Computed values

the insertion of SnH2 into H3C-SiH3 by OrbMol (a learned potential, on PBE0 structures) => barrier to insertion 119.82 kJ/mol, ΔE of reaction -53.50 kJ/mol
the insertion of In(NH2) into H3Si-SiH3 by CCSD(T) at the basis limit => barrier to insertion 160.22 kJ/mol, ΔE of reaction -17.43 kJ/mol, singlet–triplet gap of the inserting species 272.47 kJ/mol
SiH(SiH3) insertion into H3C-SiH2SiH3 by CCSD(T) at the basis limit => barrier to insertion 25.74 kJ/mol, ΔE of reaction -233.04 kJ/mol, singlet–triplet gap of the inserting species 64.17 kJ/mol
the insertion of CHF into H3C-SiH3 by CCSD(T) at the basis limit => barrier to insertion 18.99 kJ/mol, ΔE of reaction -324.18 kJ/mol, singlet–triplet gap of the inserting species 66.52 kJ/mol
the insertion of SiH2 into H3C-SnH3 by OrbMol (a learned potential, on PBE0 structures) => barrier to insertion 3.27 kJ/mol, ΔE of reaction -252.64 kJ/mol, singlet–triplet gap of the inserting species 95.86 kJ/mol
B(OH) insertion into H3C-SnH3 by MP2 (Psi4, basis: jun-cc-pV(Q+d)Z) => barrier to insertion 93.85 kJ/mol, ΔE of reaction -247.33 kJ/mol, singlet–triplet gap of the inserting species 274.55 kJ/mol
BCl insertion into H3C-SiH3 by r2SCAN (PySCF) => barrier to insertion 58.67 kJ/mol, ΔE of reaction -273.17 kJ/mol, singlet–triplet gap of the inserting species 184.82 kJ/mol
SiF2 insertion into H3C-SnH3 by CCSD(T) at the basis limit => barrier to insertion 102.96 kJ/mol, ΔE of reaction -177.38 kJ/mol, singlet–triplet gap of the inserting species 313.84 kJ/mol
SiH(OH) insertion into H3Si-SiH2Cl by HSE06 (PySCF, basis: jun-cc-pV(Q+d)Z) => barrier to insertion 5.69 kJ/mol, ΔE of reaction -175.69 kJ/mol, singlet–triplet gap of the inserting species 139.95 kJ/mol
GeH2 insertion into H3C-SiH3 by ωB97M-V (PySCF) => barrier to insertion 82.19 kJ/mol, ΔE of reaction -132.99 kJ/mol, singlet–triplet gap of the inserting species 116.28 kJ/mol
AlBr insertion into H3Si-SnH3 by CCSD(T) (PySCF, jul-cc-pV(D+d)Z) => barrier to insertion 105.76 kJ/mol, singlet–triplet gap of the inserting species 275.50 kJ/mol
the insertion of BF into H3Si-GeH3 by CCSD(T) at the basis limit => barrier to insertion 108.35 kJ/mol, ΔE of reaction -133.38 kJ/mol, singlet–triplet gap of the inserting species 352.78 kJ/mol
AlBr insertion into H3C-SiH3 by CCSD(T) at the basis limit => barrier to insertion 175.55 kJ/mol, ΔE of reaction -70.52 kJ/mol, singlet–triplet gap of the inserting species 277.34 kJ/mol
the insertion of BF into H3Si-SiH2OH by ωB97M-V (Psi4, def2-TZVPD) => barrier to insertion 67.47 kJ/mol, ΔE of reaction -143.57 kJ/mol, singlet–triplet gap of the inserting species 359.10 kJ/mol
the insertion of AlF into H3C-SiH3 by OrbMol (a learned potential, on PBE0 structures) => barrier to insertion 199.87 kJ/mol, ΔE of reaction -49.04 kJ/mol, singlet–triplet gap of the inserting species 70.23 kJ/mol
the insertion of SiH(OH) into H3Si-SiH2OH by OrbMol (a learned potential, on PBE0 structures) => barrier to insertion 13.41 kJ/mol, ΔE of reaction -154.74 kJ/mol, singlet–triplet gap of the inserting species 178.46 kJ/mol
AlF insertion into H3Sn-SbH2 by ωB97M-V (PySCF) => barrier to insertion 95.97 kJ/mol, ΔE of reaction -66.60 kJ/mol
Al(NH2) insertion into H3Si-SiH3 by CCSD(T) at the basis limit => barrier to insertion 121.69 kJ/mol, ΔE of reaction -96.83 kJ/mol, singlet–triplet gap of the inserting species 251.27 kJ/mol
Al(CH3) insertion into H3Si-SiH2OH by CCSD(T) at the basis limit => barrier to insertion 61.61 kJ/mol, ΔE of reaction -105.94 kJ/mol, singlet–triplet gap of the inserting species 205.22 kJ/mol
Si(OH)2 insertion into H3Si-SiH3 by OrbMol (a learned potential, on PBE0 structures) => barrier to insertion 118.72 kJ/mol, ΔE of reaction -90.44 kJ/mol, singlet–triplet gap of the inserting species 295.50 kJ/mol
the insertion of SiHCl into H3Si-SiH3 by OrbMol (a learned potential, on PBE0 structures) => barrier to insertion 23.26 kJ/mol, ΔE of reaction -176.49 kJ/mol, singlet–triplet gap of the inserting species 157.89 kJ/mol
SiH2 insertion into H3Si-SiH2CH3 by ωB97M-V (PySCF, def2-TZVPD) => barrier to insertion 1.25 kJ/mol, ΔE of reaction -221.17 kJ/mol, singlet–triplet gap of the inserting species 102.63 kJ/mol
the insertion of SiHCl into H3Si-NH2 by MP2 (Psi4) => barrier to insertion -27.46 kJ/mol, ΔE of reaction -209.44 kJ/mol
Al(PH2) insertion into H3C-SiH3 by MP2 (Psi4) => barrier to insertion 128.96 kJ/mol, ΔE of reaction -110.11 kJ/mol, singlet–triplet gap of the inserting species 168.31 kJ/mol